Calculated properties

## the reaction MoF6* → MoF5* + F* on Mo(110) precovered with 23.2 B per nm², 1.12 nm² cell
r2SCAN+rVV10//rev-vdW-DF2 results
remark: the same calculation in rev-vdW-DF2 missed its lab check on clean surfaces' barriers; a ligand has nearly left the adsorbed molecule; only an estimate, as no saddle converged
E_a,rev (from separately adsorbed products): 1.84 eV